Sc$_2$Bi [I4/mmm] was studied in DFT-r2SCAN, where its density of states at the Fermi energy equals 0.70 per eV per atom.
PuTe2Se [Cmcm] was studied in r2SCAN+rVV10, where its magnitude of the spin contribution to the plutonium magnetic moment in the presence of SOC equals 4.66 μB.
Within DFT-r2SCAN, SrPd$_8$Cu$_4$ [I4/mmm] is found to have a modulus of rigidity of 50.0 GPa, a Young's modulus of 134 GPa, a Poisson ratio of 0.34, a ρ of 9.99 g/cc, a bulk modulus of elasticity of 142 GPa and a universal anisotropy of 0.16.
Within r2SCAN+U, TlCoInF$_6$ [C2/m] is found to have a spacing between the uppermost valence band and the next one of like spin of 0.11 eV.
Within r2SCAN+rVV10, NaIn$_2$PaBr$_8$ [P2/m] is found to have a conduction-band density-of-states effective mass of 27 m_e, an effective density of states at the conduction band edge at 300 K of 3.6e+21 cm^-3, an energy of the next conduction band above the lowest one of 0.18 eV, a hole effective mass m$_p$* of 1.4 m_e, a hole DOS effective mass of 1.3 m_e and a VB effective density of states at 300 K of 3.8e+19 cm^-3.
Within DFT-r2SCAN, SrAg6Sn6 [Immm] is found to have a real part ε$_1$ of the complex permittivity for 633 nm light of -13 and an imaginary part of the relative permittivity at 633 nm of 26.
Ca$_2$CrTaO$_6$ [I4/m] was studied in r2SCAN+U shifted to the HSE06 gap, where its direct absorption onset at α = 1 μm⁻¹ equals 4.80 eV, its calculated offset of the absorption onset above the band gap equals 0.75 eV, its direct absorption onset at α = 10 μm⁻¹ equals 4.98 eV, its direct contribution to the absorption coefficient at 589 nm equals 0.00 per μm and its ideal solar cell efficiency η (thickness L = 0.5 μm, direct absorption) equals 0.0 %.
Within DFT-r2SCAN, Pd$_8$Ga$_2$As [C2/m] is found to have a palladium 4d density of states at the Fermi energy per eV per palladium atom of 0.23, a gallium 4s density of states at the Fermi energy per eV per gallium atom of 0.053, a gallium 4p density of states at the Fermi energy per eV per gallium atom of 0.31, an arsenic 4s density of states at the Fermi energy per eV per arsenic atom of 0.055 and an arsenic 4p density of states at the Fermi energy per eV per arsenic atom of 0.39.